{"formula": "wurtz-stannite HgCu2SiSe4", "case": "Nd dopant on a Hg site, Δμ at the growth limit of lowest defect ΔHf", "xc": "r²SCAN with HSE06 band edges", "E_form at the VBM (q = +1) [eV]": 0.74, "E_form at the VBM (q = 0) [eV]": 1.78}